First-principles data

crystal, space group, case, theory, remark, E_vac − EF [eV]
hexagonal TaBaSe₃ (101̄0) surface, "P6₃/mmc, hexagonal", 12.3 Å thick film, DFT-PBEsol, -, 3.31
hexagonal Ni₂Nb (101̄0) surface, "P6₃/mmc, hexagonal", 4.1 Å thick film, DFT-r2SCAN, -, 4.14
cubic Ir₃Ru (111) surface, "Pm3̄m, cubic", 6.6 Å thick film, DFT-r2SCAN, -, 5.22
orthorhombic GaZr₃N (110) surface, "Cmcm, orthorhombic", 12.9 Å thick film, DFT-PBEsol, -, 3.36
rhombohedral Sn₁₂CuAu₆ (112̄0) surface, "R3̄, rhombohedral", 12.1 Å thick film, r2SCAN+rVV10, -, 4.25
NbW4Mo, C2/m, "(100) surface, 11.7 Å film", DFT-PBEsol, -, 4.34
WNi2, Immm, "(110) surface, 8.5 Å film", DFT-PBEsol, -, 5.09
trigonal CuIr₄RuW₂ (112̄0) surface, "P3m1, trigonal", 6.8 Å thick film, SG4, -, 4.49
monoclinic Sc₆GeSe₂S₃ (010) surface, "C2/m, monoclinic", 11.2 Å thick film, DFT-PBEsol, -, 3.20
LaScP, I4/mmm, "(100) surface, 8.3 Å film", DFT-HSE06, -, 2.96
CuPdLa₂O₆, -, "(112̄0)-oriented slab, around 8 Å in thickness", PBEsol+U, doubtful, 5.75
monoclinic IrLaO₄ (001) surface, "P2₁/c, monoclinic", 11.1 Å thick film, BEEF-vdW, -, 4.54